Simulation summary

Task: estimate the RPBE on r²SCAN geometries result for dissolved Os in V2N in P-31m (rich limits set by the pure elements or spontaneous vacancies, ignoring other compounds) (remark: the same calculation in r2SCAN missed its lab check).
Answer: activation energy for V-vacancy-mediated diffusion at equilibrium under V-rich conditions, referenced to the most stable site 4.81 eV and activation energy for V-vacancy-mediated diffusion at equilibrium under N-rich conditions, referenced to the most stable site 3.53 eV